With r²SCAN, we obtain for tetragonal NiCu₄ [I4/m, No. 87] (+2.4% equibiaxial strain in (001)) a lattice strain perpendicular to the (001) planes of -3.488 %.